Calculated properties

compound, space group, system, theory, remark, result, experiment
Sc3AlO, Pm-3m, -, vdW-DF3-opt2, -, electronic DOS in a window of about ±0.2 eV centered on the Fermi energy 0.652 states/eV per atom, -
wurtzite BeS, -, +2% (0001) biaxial strain, HSE, -, calculated Eg 4.89 eV, unstrained BeS (F-43m): band gap 5.5 eV
CuAuSn, I4/mmm, -, r²SCAN, without LO-TO splitting, highest optical phonon frequency at Γ 172 cm⁻¹, -
BaAg2SiS2Te2, C2, "+2.4% biaxial strain in (001), no Poisson relaxation", GGA-PBEsol, without LO-TO splitting, highest optical phonon frequency at Γ 507 cm⁻¹, -
La2Ni3Sn, P-6m2, -, HSE, -, electronic DOS in a window of about ±0.2 eV centered on the Fermi energy 0.494 states/eV per atom, -
CsRbTe2, Pmc21, -1% (001) biaxial strain, PET-OMat-S+D3(BJ) (machine-learned potential), -, strain energy Es 0.732 meV/atom; mean in-plane normal stress in the tension-positive convention -0.293 GPa, -
Pb4CdTe5, R-3m, -, GGA-PBEsol, -, second-order elastic constant C13 37.29 GPa; second-order elastic constant C33 64.82 GPa; second-order elastic constant C44 25.89 GPa; ν (Hill average) 0.316; longitudinal sound speed in the polycrystalline material 2.991 km s⁻¹; polycrystalline shear wave velocity 1.553 km s⁻¹, -
TmBi2O4Br, P4/mmm, +1.5% (001) biaxial strain, GGA-PBEsol, -, electronic DOS in a window of about ±0.2 eV centered on the Fermi energy 0.982 states/eV per atom; DOS spin polarization near EF -100 %; maximum local spin moment 1.781 Bohr magnetons; strain energy Es 6.877 meV/atom; mean in-plane normal stress in the tension-positive convention 3.225 GPa, -
Pb2ZrTiO6, Cm, -, GGA-PBEsol, without LO-TO splitting, highest optical phonon frequency at Γ 715 cm⁻¹, -
Pd3Mg2In, P-3m1, -, AM05, -, calculated Eg 0.00 eV, -
Lu3Ag2Al, P-3m1, -, GGA-PBEsol, -, ρ(300 K) 42.7 μΩ-cm, -
FrAtBrCl, R3m, -, r²SCAN, -, highest zone-center phonon frequency of the computed cell 232.6 cm⁻¹, -
Sr3Ga3Ge2SbO14, P321, "+3% biaxial strain in the (0001) plane, other dimensions held", GGA-PBEsol, -, softest optical mode frequency at q = 0 (negative if unstable) 30.60 cm⁻¹; average high-frequency dielectric constant 3.526; n∞ (orientational average) 1.878; refractive index difference ne − no 0.012, -
Fr2PdH6, Fm-3m, under 3 GPa pressure, GGA-PBEsol, -, static dielectric constant κ 5.5, -
Sc3As2S, P-3m1, -, HSE, -, ΔHf -1.77 eV per atom, -
GaAlN2, P3m1, fixed InAlN2 cell, GGA-PBEsol, -, nearest-neighbor distance averaged over all atoms 2.016 Å; average Ga-site bond length (4 nearest neighbors) 2.050 Å, -